Calculated properties

With HSE, we obtain for an As$_{S}$ center in AgBaFS in P4/nmm, #129 (substitution level 1/8) a calculated widest gap near the Fermi level of 1.724 eV, a calculated gap between filled and empty levels of 0.000 eV and a largest spin moment on one atom of 0.244 μB.
With r2SCAN+rVV10, we obtain for Cu substituting for Al in TaCo2Al in Fm-3m (1 in 8) a substitution energy of 1.94 eV.
With HSE, we obtain for an In$_{Hg}$ center in AgAlHg$_2$S$_4$ in I$\bar{4}$2m, #121 (substitution level 1/8) (remark: doubtful: it includes the strain energy of another functional's geometry) a substitution energy of 0.06 eV.
Calculations on ordered Mo$_{0.5}$W$_{1.5}$S$_3$ in Pm, #6 with GGA-PBEsol yield a formation energy of -0.68 eV/atom.
Calculations on a Zn$_{Ir}$ center (8-fold site) in Al$_4$Ir$_2$NiPt in P4mm, #99 (substitution level 1/8) with GGA-PBEsol yield a substitution energy of 2.05 eV.
Experiment gives LaGaO3 (orthorhombic perovskite, Pnma) a band gap of 4.4 eV. Calculations on rhombohedral perovskite lanthanum gallium oxide with TASK yield a calculated band gap of 5.45 eV.
With HSE, we obtain for a neutral Cd$_{Hg}$ center in CdHgTe$_4$Zn$_2$ in Amm2, #38 (32 atoms per supercell, pure elements as reference) (remark: doubtful: it includes the strain energy of another functional's geometry) a formation energy of -0.63 eV.
Calculations on the (010) surface of CdHgMgTe$_3$ in Cm, #8 (4.6 Å thick layer) with HSEsol yield an ionization potential of 5.96 eV.
With PBEsol+DMFT, we obtain for a Bi$_{Pt}$ center in Cu3Au-type Ni$_3$Pt (substitution level 1/8) a largest lasting moment of a d shell in the paramagnet of 0.310 μB and a largest instantaneous moment of a d shell of 1.052 μB.
With DFT-LDA, we obtain for a Li$_{Zn}$ center in chalcopyrite zinc silicon nitride (substitution level 1/8) (remark: doubtful: it includes the strain energy of another functional's geometry) a substitution energy of 1.01 eV.
With v2-sregTM, we obtain for Ba$_2$FeO$_6$Ru in Fm$\bar{3}$m, #225 (remark: not the ground state) a density of states within about 0.4 eV of the Fermi level of 0.423 states/eV per atom, a spin polarisation near the Fermi level of 60.44 % and a largest spin moment on one atom of 3.803 μB.
When In0.25Ga0.75As (alloy, F-43m) is measured, the band gap is 1.18 eV (film, strained on GaAs, optical measurement). With HSE, we obtain for a neutral As$_{Ga}$ center (site 1 of 2) in ordered In$_{0.25}$Ga$_{0.75}$As in Pmm2, #25 (calculated in a cell of 32 atoms) a calculated widest gap near the Fermi level of 0.568 eV and a calculated gap between filled and empty levels of 0.568 eV.
With SevenNet-l3i5 (machine-learned potential), we obtain for N substituting for Se in Nb5Se4 in I4/m (1 in 12) a substitution energy of 0.61 eV.
With GGA-PBEsol, we obtain for a neutral Bi$_{Fe}$ center in BiFeO$_4$ in Cmmm, #65 (calculated in a cell of 24 atoms) a density of states within about 0.4 eV of the Fermi level of 0.386 states/eV per atom, a spin polarisation near the Fermi level of -27.99 %, a net spin moment of the cell of 6.279 μB and a largest spin moment on one atom of 1.956 μB.
With mBEEF, we obtain for Bi$_{10}$O$_{12}$Se$_9$Sn$_2$ in P1, #1 (close dopant pair) (remark: doubtful: it includes the strain energy of another functional's geometry) an interaction energy of the pair (negative for attraction) of -1.077 eV.
Calculations on Co$_5$Mn$_6$Ni in Immm, #71 with HSE (remark: doubtful: it includes the strain energy of another functional's geometry) yield a formation energy of -0.01 eV/atom.